First-principles data

| Crystal | Space group | Case | Method | Remark | Defect formation enthalpy ΔH_f [eV] |
|---|---|---|---|---|---|
| Hf2ZrS4Se2 | P-3m1 | neutral Se vacancy, 36-atom cell, from the pure elements | r2SCAN+D3(BJ) | doubtful | 3.5 |
| Zr4GaSnN2 | P-6m2 | neutral Sn vacancy, 32-atom cell, from the pure elements | mBEEF | doubtful: it includes the strain energy of another functional's geometry | 2.2 |
| Sc₂Fe₃Ir | R3̄m | neutral antisite iron on the scandium sublattice (FeSc), 24-atom cell, from the pure elements | MACE-MPA-0 (machine-learned potential) | - | 1.9 |
| CaAgZn₄ | F4̄3m | neutral antisite calcium on the silver sublattice (CaAg), 24-atom cell, from the pure elements | PET-MAD-S 1.6 (machine-learned potential) | - | 0.2 |
| Cd₂SSe | Pmmn | neutral antisite selenium on the sulfur sublattice (SeS), 32-atom cell, from the pure elements | PET-OMAD-S (machine-learned potential) | - | 0.2 |
| Al2S3 | C2/m | neutral S vacancy (site 2 of 3), 60-atom cell, Al-rich | DFT-PBEsol | - | 1.7 |
| GaAl6P3As4 | P-1 | neutral P-on-As antisite (next to 5 Al and 1 Ga), 28-atom cell, from the pure elements | WC | doubtful: it includes the strain energy of another functional's geometry | -0.2 |
| Sr₂Cu₃NiAs₄ | P4̄m2 | neutral antisite nickel on the copper sublattice (NiCu) (4-fold site), 30-atom cell, from the pure elements | BEEF-vdW | doubtful: it includes the strain energy of another functional's geometry | -0.3 |
| TiTaNbIr | F4̄3m | neutral titanium vacancy (VTi), 32-atom cell, from the pure elements | r2SCAN-L | doubtful: it includes the strain energy of another functional's geometry | 3.5 |
| RbAg₃Te₂ | P3̄m1 | neutral interstitial hydrogen atom (Hᵢ), 36-atom cell, from the pure elements | DFT-r2SCAN | - | 1.3 |
| La₂Sc₂In₂O | I4/mmm | neutral oxygen vacancy (VO), 35-atom cell, from the pure elements | DFT (LDA) | doubtful: it includes the strain energy of another functional's geometry | 6.8 |
| Ba₃In₃Ga₂ | P6₃/mmc | neutral barium vacancy (VBa) (14-fold site), 32-atom cell, from the pure elements | vdW-DF | doubtful: it includes the strain energy of another functional's geometry | 1.7 |
| Mg₂Ni₃B | R3̄m | neutral antisite magnesium on the nickel sublattice (MgNi), 24-atom cell, from the pure elements | DFT (LDA) | doubtful: it includes the strain energy of another functional's geometry | 1.2 |
| skutterudite LaPt₄Ge₁₂ | - | neutral interstitial hydrogen atom (Hᵢ), 34-atom cell, from the pure elements | vdW-DF3-opt2 | doubtful: it includes the strain energy of another functional's geometry | 0.3 |
| Zr₆CoAs₂ | P31m | neutral zirconium vacancy (VZr) (13-fold site), 27-atom cell, from the pure elements | DFT-r2SCAN | - | 3.0 |
| InAl₅Sb₆ | Pm | neutral antimony vacancy (VSb) (site 2 of 6), 24-atom cell, from the pure elements | r2SCAN+rVV10 | doubtful: it includes the strain energy of another functional's geometry | 3.4 |